DFT-LDA predicts that a (001) film of Au5Zn2Ga2 (about 10 Å thick (on the ordered crystal's own axes), with Pt for the outermost Au) has a density of states within about 0.2 eV of the Fermi level of 0.238 states/eV per atom.
MACE-MPA-0 (machine-learned potential) gives La<sub>2</sub>Ru<sub>2</sub>Ga (C2/c, No. 15) a bulk modulus of 87 GPa.
HSE predicts that a substitutional iron impurity at the aluminum site (Fe<sub>Al</sub>) in Nb<sub>2</sub>WAlC<sub>2</sub> (P6<sub>3</sub>mc, No. 186) (1 in 8) (remark: doubtful) has a substitution energy of 0.6 eV.
DFT-LDA gives a substitutional carbon impurity at the nitrogen site (C<sub>N</sub>) (next to 2 Ge and 2 Si) in SnGe<sub>2</sub>Si<sub>3</sub>N<sub>8</sub> (Imm2, No. 44) (1 in 16) (remark: doubtful: it includes the strain energy of another functional's geometry) a substitution energy of 3.9 eV.
r²SCAN predicts that Ni7PtSn8 (P-3m1) has a density of states within about 0.4 eV of the Fermi level of 0.439 states/eV per atom and an energy of mixing from PtSn and NiSn in the P63/mmc structure of 0.072 meV/atom.
r2SCAN+rVV10 predicts that a neutral copper-on-gallium antisite (Cu<sub>Ga</sub>) in Ca<sub>3</sub>Cu<sub>7</sub>Ga<sub>2</sub> (C2/m, No. 12) (36-atom cell) has a density of states within about 0.4 eV of the Fermi level of 0.448 states/eV per atom.
r²SCAN predicts that NiAs-type zirconium monotelluride (P6<sub>3</sub>/mmc, No. 194) has a bulk modulus of 99 GPa.
r2SCAN+rVV10 gives the neutral aluminum vacancy (V<sub>Al</sub>) in AlB<sub>3</sub>N<sub>4</sub> (P-43m, No. 215) (64-atom cell) a theoretical widest gap near the Fermi level of 2.318 eV and a theoretical gap between filled and empty levels of 1.504 eV.